DFT results

At the HSE level, the carbon–carbon complex (C_O–C_O) in corundum (Al2O3) (charge +1, spin 1/2, about C1 symmetry, nucleus: O with 4 Al at 1.84 to 1.98 Å, 3.74 Å from the atom with the most spin) shows a spin-up minus spin-down p occupation in the atom's PAW sphere of 0.014 electrons.
At the HSE level, S on O's site next to Si on Hf's site in monoclinic HfO2 (space group P21/c) (charge +1, spin 1/2, on the O site with 4 Hf at a mean 2.20 Å, about C1 symmetry, nucleus: O with 3 Hf at 2.04 to 2.14 Å, 5.04 Å from the atom with the most spin) (remark: this charge is never the stable one) shows a spin-up minus spin-down p occupation in the atom's PAW sphere of 0.015 electrons.